Simulation summary

polar orthorhombic HfO₂ (space group Pca2₁), (011) film at -2% biaxial strain, single domain, axis 1 the long one and 3 along the polarization as counted from fluorite / GGA-PBEsol (remark: not checked against measurements) / C44 91 GPa / C55 102 GPa / C66 145 GPa
reaction Rh(cod)* + O* → Rh(cyclo[CH2CH2CHCHCH2CHCHCH])* + OH* on Rh(211), cod: 1,5-cyclooctadiene / rev-vdW-DF2 (remark: this method missed its lab check) / barrier height from the separately adsorbed reactants 1.10 eV
NH₃ adlayer on the Si-terminated ZrSi₂(021) surface (c < a < b), 0.92 nm² cell / rev-vdW-DF2 / work function at a coverage of 1.1 per nm² 4.16 eV / mean atoms-in-molecules (Bader) net charge per adsorbate at 1.1 per square nanometre 0.02 e / work function at a coverage of 2.2 per nm² 3.56 eV / mean atoms-in-molecules (Bader) net charge per adsorbate at 2.2 per square nanometre 0.00 e / work function at a coverage of 3.3 per nm² 3.19 eV / mean atoms-in-molecules (Bader) net charge per adsorbate at 3.3 per square nanometre -0.03 e
a 6-atom Pt cluster on bare β-Si3N4(0001), unreacted with the surface / r2SCAN+rVV10 (remark: this method missed its lab check; the surface is metastable, as it has a lower form; the flat form isn't level) / energy of the heaped or upright form less the flat-lying form 1.14 eV
tetragonal LuNi₂Si₂ (space group I4/mmm) / RPBE + Boltzmann transport (remark: the same calculation in r2SCAN missed its lab check) / electron mean free path in the a direction at 295 K, as the ρλ product over the electron-phonon resistivity 5.56 nm / phonon-limited electron mean free path at 295 K along the c axis, calculated as ρλ divided by the phonon-limited resistivity 6.40 nm / λe along a (current-weighted, T = 295 K) 6.53 nm / current-weighted electron mean free path along the c axis at 295 K 7.20 nm
the gas-phase reaction CoCl2 → CoCl + Cl / a collision-limit estimate on CCSD(T)//PBE0-D3(BJ) (remark: not checked against measurements; a large T1 diagnostic) / log10 k∞ (s⁻¹), upper bound, 200 °C -30.8 / log10 k∞ (s⁻¹), upper bound, 300 °C -22.6 / log10 k∞ (s⁻¹), upper bound, 400 °C -16.8
alpha-alumina (space group R3̄c), P substitutional on O, net spin 0 μB at charge +3 and 1 μB at charge +2, in a metastable form at charge +2 / DD-r2SCAN + one-dimensional multiphonon theory with HSE06 coupling (remark: it has rearranged away from the named sites; one charge is never the lowest (negative U); one vibration describes it poorly; from an extrapolated curve; other routes probably dominate; depends on where the coupling is taken; such values missed their lab check badly, and real capture can be far faster) / σn(T = 300 K) for direct multiphonon capture of an electron at a defect of charge +3 1.9e-23 cm²
CH3CHCHC adsorbed on Si-terminated tetragonal WSi2(112) / RPBE//rev-vdW-DF2 (remark: the same calculation in rev-vdW-DF2 missed its lab check) / E_form using CH₄ gas and H₂ gas as references 4.28 eV
hydroxylated (0001) surface of wurtzite ZnO with 5.6 bridging OH groups per nm², gain peak (mostly the O-H stretch of OH bonded to three Zn) in the infrared difference spectrum (after less before, reacting groups only, field normal to the surface, 20 cm-1 line width) of the step O-H* + SiMe3(NMe2) → O-SiMe3* + HNMe2, 1.1 nm² cell / r2SCAN+rVV10 (remark: not checked against measurements; the slab has an unscreened polarization field; the product may have lower forms) / IR band strength gained per cell, quoted for a single line with the same peak height 12 km/mol
Cl-doped amorphous Ga-Zn-O (one Cl_O, Ga:Zn = 1:2), at an O site originally bonded to Zn at 1.90 Å, Zn at 1.92 Å, Zn at 1.95 Å, Zn at 2.04 Å / DD-PBE0 (remark: a learned potential made the glass; not checked against measurements; one site in one model; includes a lasting rearrangement of the glass) / reaction energy Er for occupying the vacant O site from ½Cl₂ (charge state going from 0 to +1, electron chemical potential at the CBM, negative if downhill) -1.07 eV / reaction energy Er for occupying the vacant O site from ½Cl₂ (charge state going from +2 to +1, electron chemical potential at the CBM, negative if downhill) -2.81 eV
bare W(110), (ethylcyclopentadienyl)(pyrrolyl)ruthenium adsorbed, 1.13 nm² cell / r2SCAN+rVV10 (remark: crowded by its periodic images; the adsorbed molecule has a nearly broken bond) / non-dissociative adsorption energy (negative if bound) -5.54 eV
aqueous cleavage of the Si-C bond of Si(OH)3-CH2Cl (a cluster model of a low-k film, as made or after a plasma) by HF, 3 further explicit waters, etchant at 1 mol/L, associative path / LC-ωPBE-D3(BJ)/SMD//B3LYP-D4 (remark: this method missed its lab check) / overall free-energy barrier ΔG‡ (25 °C, largest climb from the reactants or any earlier minimum) 161.9 kJ mol⁻¹ / log₁₀(k_TST/s⁻¹) per bond (25 °C, [etchant] = 1 M) -15.6
reaction Co(iPr-amd)* + H* → Co* + HiPr-amd* on Co(0001), HiPr-amd: N,N'-diisopropylacetamidine, iPr-amd: N,N'-diisopropylacetamidinate / harmonic transition-state theory on RPBE//rev-vdW-DF2 (remark: the saddle is only one stage's, and another may be higher; DFT didn't follow the whole path) / log₁₀(k1/s⁻¹), forward step, per site with θ = 1 for each adsorbed reactant, T = 200 °C -5.3 / log₁₀(k1/s⁻¹), forward step, per site with θ = 1 for each adsorbed reactant, T = 300 °C -2.0 / log₁₀(k1/s⁻¹), forward step, per site with θ = 1 for each adsorbed reactant, T = 400 °C 0.3 / log10 of the site-normalized backward rate constant in s⁻¹ at unit coverages, 300 °C 5.9
amorphous SiO₂ surface bearing 4.1 OH per square nanometer, etch step (*O)2Si(OH)2 + H2O(g) + NH3(g) → (*O)Si(OH)3 + *OH + NH3(g) (H2O breaking the Si-O back bond, with NH3 as the proton's relay; once the site has reacted with 1 H2O), at the Si that starts bonded to O at 1.61, O at 1.63, O at 1.63 and O at 1.63 Å, whose 1.63 Å bond breaks, 1.45 nm² cell / HSE06-D3(BJ)//r2SCAN+rVV10 (remark: one patch of a glass that a learned potential made; one site of one small amorphous model; the surface is metastable, as it has a lower form) / theoretical electronic gap of the starting thin slab model, counting surface states 7.39 eV / E_HOMO (slab, before reaction, vs. vacuum) -9.03 eV / energy of the lowest unoccupied state of the initial slab, referenced to vacuum -1.64 eV / theoretical HOMO–LUMO gap of the thin slab after the step (including surface states, any gaseous product removed) 7.46 eV / E_HOMO − E_vac of the slab (after the step, any gaseous product desorbed) -9.08 eV / lowest unoccupied energy level of the slab relative to vacuum after the reaction step and removal of any gaseous product -1.62 eV
cubic RuAl (ruthenium aluminide) (space group Pm3̄m), P substitutional on Ru / r²SCAN (remark: not checked against measurements) / defect formation energy relative to the lowest-energy P site at the Ru-rich limit where a native defect becomes spontaneous 3.14 eV / defect formation energy relative to the lowest-energy P site at the Al-rich limit where a native defect becomes spontaneous 1.24 eV / formation energy relative to the most stable P site, at the midpoint of the chemical potential range 2.19 eV
amorphous In-Ga-Zn oxide (In:Ga:Zn = 2:1:2), Zn atom (bonded to 4 O; to 5 O without the defect; 2.46 Å from the defect) at interstitial H (charge -1; as a hydroxyl; nearest metals Zn at 2.5 Å, In at 2.6 Å, Ga at 2.6 Å, Zn at 2.6 Å and Zn at 2.7 Å) / r²SCAN (remark: not checked against measurements; a learned potential made the glass; it may ionize in a larger cell; metals trap two of the electrons, and in HSE06 such forms are almost never as stable as charge +1; without the cell's charged background, about 0.2 eV higher per unit of positive charge; with the core hole its sign may differ) / Zn 1s binding energy shift without final-state effects, relative to the Zn average in the defect-free film -0.09 eV / initial-state contribution to the Zn 1s binding energy shift, referenced to the same atom with no defect present -0.05 eV
AlH(CH₃)I(ads) on Al₃Ta(110) with Al termination / rev-vdW-DF2 (remark: this method missed its lab check on binding energies) / harmonic Gibbs free energy of adsorption at 10 Pa and 200 °C -0.75 eV / harmonic Gibbs free energy of adsorption at 10 Pa and 300 °C -0.47 eV / harmonic Gibbs free energy of adsorption at 10 Pa and 400 °C -0.20 eV
Si in place of one Ru atom 2.1 Å below the Ru(0001) surface / RPBE on rescaled rev-vdW-DF2 geometries (remark: the same calculation in rev-vdW-DF2 missed its lab check on pure metals) / Si-for-Ru substitution energy vs. solid silicon and ruthenium -0.66 eV / segregation energy relative to the equivalent site 4.2 Å below the surface (negative if this site is favored) -0.32 eV
filled skutterudite BaGe₁₂Pt₄, r2SCAN structure / LAK + Boltzmann transport with a constant relaxation time (remark: the same calculation in r2SCAN missed its lab check on Hall coefficients for a constant mean free path) / ordinary Hall coefficient R0 in the weak-field limit at 295 K (negative for electron-like carriers) 3.60 ×10⁻¹⁰ m³/C
InGaZnO₄ with an amorphous structure, Ga atom (bonded to 4 O; 3.15 Å from the defect) at an O vacancy (charge 0; the missing O was bonded to 2 Ga and 1 Zn; nearest metals Ga at 2.3 Å, Zn at 2.7 Å, Ga at 3.1 Å, Ga at 3.2 Å and Zn at 3.5 Å) / LAK on r2SCAN geometries (remark: such values missed their lab check; a learned potential made the glass; includes a lasting rearrangement of the glass; the sign means little, as η is near 1) / NQCC C_Q for Ga-71 -12.4 MHz
cubic diamond (carbon), N on a lattice site, with the pure elements as reservoirs / r2SCAN with HSE06 band edges (remark: not checked against measurements) / formation energy with the Fermi level at midgap 3.04 eV / favoured charge state with the Fermi energy at the middle of the band gap 1 e
bare Cu(111) slab, reaction AlMe3 → AlMe2* + Me* (AlMe3 = trimethylaluminium) at a full inhibitor layer of butanethiol (bound by BuSH → C4H9S* + ½ H2; 6.1 per nm²), less one molecule per cell,, 1.48 nm² cell / optB88-vdW//r2SCAN+rVV10 (remark: not checked against measurements; from a constrained structure, not a true saddle; the top may be a constrained point on the way into the layer) / transition-state level, with the zero of energy at the separated reactants 0.11 eV / activation barrier relative to the adsorbed state 0.69 eV / ETS(inhibited) − ETS(uninhibited), each at its best site 0.66 eV
Si₀.₅Ge₀.₅(100)-(2×1):Cl (one Cl per dimer atom), etch step (*Ge)2(*SiCl)GeCl + Cl2(g) → (*Ge)2GeCl2 + *SiCl2 (Cl2 breaking the Ge-Si dimer bond), at the Ge that starts bonded to Cl at 2.16, Ge at 2.44, Ge at 2.45 and Si at 2.47 Å, whose 2.47 Å bond breaks, 1.22 nm² cell / r2SCAN+rVV10 (remark: one random arrangement of the alloy) / dipole change Δμ per cell along the outward surface normal (adsorbed-product state minus starting surface) 0.00 e Å
F⁻ production by DEA to gas-phase CFI with CI as the neutral fragment / ωB97M-V//ωB97X-D3(BJ) (remark: not checked against measurements) / thermochemical threshold Eth(0 K) 1.70 eV
wurtzite-structure AlN with 33.3% of its cation sites occupied by Sc, (0001) film at +2% biaxial strain, one quasi-random Al32Sc16N48 cell / r²SCAN (remark: the same calculation in r2SCAN+rVV10 missed its lab check) / thickness coupling coefficient kt² 31.6 %
NH₃/NiSi(010) adlayer (Ni/Si-terminated substrate, axes b < a < c), 1.16 nm² cell / harmonic free energies on RPBE//rev-vdW-DF2 (remark: not checked against measurements; rough, and ignores reactions) / equilibrium coverage at 200 °C and 10 Pa NH₃ 0.0 per nm² / equilibrium coverage at 300 °C and 10 Pa NH₃ 0.0 per nm² / equilibrium coverage at 400 °C and 10 Pa NH₃ 0.0 per nm²
hexagonal Au₂GaMg (space group P6₃/mmc), r2SCAN structure / LAK + Boltzmann transport with a constant mean free path (remark: not checked against measurements) / orbital MR (B ⊥ I, Bλ = 100 T nm, three-axis average) 1.8 % / orbital MR (B ⊥ I, Bλ = 1000 T nm, three-axis average) 40 % / longitudinal orbital MR ratio [ρ(B) − ρ(0)]/ρ(0) at Bℓ = 100 T nm, three-axis mean 0.74 % / longitudinal orbital MR ratio [ρ(B) − ρ(0)]/ρ(0) at Bℓ = 1000 T nm, three-axis mean 14 %
gas-phase dissociation GeMeBr⁻ → GeMe + Br⁻ / ωB97M-V//ωB97X-D3(BJ) (remark: not checked against measurements) / ΔE_diss(0 K) 1.36 eV
monoclinic HfO₂(001) slab supported on non-crystalline SiO₂, Hf atom (bonded to 1 H at 2.00 Å and 7 O at 2.06 to 2.31 Å; bonded to the added H; 4.1 Å into the monoclinic HfO2 from the interface) at interstitial H (charge -1; 4.5 Å into the monoclinic HfO2 from the interface) in a stack / PBEsol ΔSCF on HSE06 geometries (remark: atoms' shifts narrowly missed their lab check; one small model of the interface; the frozen core made Hf's shifts 21% too large in test molecules) / Hf 4f BE shift vs. the same atom without the defect -0.47 eV / Hf 4f core-level shift in the initial-state approximation, with respect to the same atom in the absence of the defect -0.34 eV / final-state contribution to the Hf 4f core-level shift relative to the same atom without the defect -0.13 eV
bare Ge(100) p(2×2) surface with tilted dimers, surface Ge atom (bonded to 3 Ge, and to O of the adsorbate; 0.6 Å below the adsorbate-free surface's top heavy atom) beside intact adsorbed acetylacetone (enol), coverage 0.78 per nm² / r2SCAN ΔSCF on r2SCAN+rVV10 geometries (remark: a 3p hole stands in for the 3d one) / Ge 3d5/2 XPS peak position on a binding-energy scale zeroed at the adsorbate-free surface's vacuum level and calibrated with one measured line 34.16 eV / ΔBE(Ge 3d5/2) vs. the substrate peak 0.36 eV / Ge 3d5/2 CLS in the initial-state approximation, relative to the substrate peak 0.14 eV / screening component of the substrate-referenced germanium 3d5/2 binding-energy shift 0.22 eV
a parallel bilayer of PtSe2 on SnS2 sliding from AbC AbC to AbC BcA stacking, sites lettered from the bottom, anions in capitals, strained to a common lattice / DFT-LDA (remark: not checked against measurements) / peak interlayer shear stress (out of AbC AbC stacking) 754 MPa
gas-phase dissociative ionization e⁻ + IrCp(PF3) → IrCp + PF3⁺ + 2 e⁻ / ωB97M-V//ωB97X-D3(BJ) (remark: not checked against measurements; a ground state's spin is unsure) / thermochemical threshold Eth(0 K) 14.15 eV